ordered Hg0.25Zn0.75Se (Pmn21, #31) by Stillinger-Weber (force field) → Voigt–Reuss–Hill shear modulus 25.20 GPa, E_Hill 66.57 GPa, VRH Poisson's ratio 0.321
Sc5SiS4 (I4/m), (110) surface, 5.8 Å film by PBEsol → E_surf 0.98 J m-2
CrBr2 (P42/mnm), (001) surface, 9.4 Å film by PBEsol+DMFT → largest lasting magnetic moment of any d shell in the paramagnetic regime 4.041 μ_B, largest instantaneous d-shell magnetic moment 4.101 μ_B
Cd5Hg3Se6Te2 (P1, #1), As-for-Te substitution (next to 2 Cd and 2 Hg), on 1 of 4 sublattice sites by TM (remark: doubtful: it includes the strain energy of another functional's geometry) → substitutional energy 1.23 eV
Ge3Sb2Se3Te3 (P1, #1) by PBEsol (remark: doubtful: the average over energy may be far from the value at the Fermi level itself, and can even change the other way) → electronic DOS in a window of about ±0.4 eV centered on the Fermi energy 0.228 states/eV per atom
CaMgCu (Pbcm, #57), neutral interstitial Ca, 24-atom simulation cell by HSE06 → electronic DOS in a window of about ±0.4 eV centered on the Fermi energy 0.423 states/eV per atom
In3NPSb (Cm) by SCAN+rVV10 → electronic DOS in a window of about ±0.4 eV centered on the Fermi energy 0.172 states/eV per atom
SmPtSi (I41md, #109) by PBEsol → lattice constant a 4.184 Å, unit-cell parameter c 14.16 Å, ρ_calc 10.01 g/cm^3, average nearest-neighbour interatomic distance 2.632 Å, shortest interatomic distance 2.381 Å
Fe11Co5 (P4/mmm) by PBEsol+DMFT → largest lasting magnetic moment of any d shell in the paramagnetic regime 2.216 μ_B, largest instantaneous d-shell magnetic moment 2.565 μ_B
La3CSb (Pm-3m, #221), Y-for-La substitution, on 1 of 24 sublattice sites by r2SCAN → substitutional energy 0.01 eV
Ti6Ir5 (010) surface (Cmmm, #65), 6.3 Å slab by r2SCAN → E_surf 2.01 J m-2
Bi2InSe4I (C2/m, #12), neutral interstitial I, 24-atom cell, μ_i = μ_i(pure element) by PBEsol → E_form 1.39 eV
Co5RuGe2Si (Amm2, #38) by PET-OMat-S (machine-learned potential) → V/N 12.0 Å^3/atom
HfS2Cl2, I-for-Cl substitution in a sheet, on 1 of 12 sublattice sites by PBEsol → ionisation energy 6.02 eV
ordered Cd0.25Zn0.75S (R3m, #160) by Stillinger-Weber (force field) → V/N 21.0 Å^3/atom
PbCdSe2 (10-10) surface (P63mc, #186), 7.3 Å slab by PET-OMat-S (machine-learned potential) → E_surf 0.09 J m-2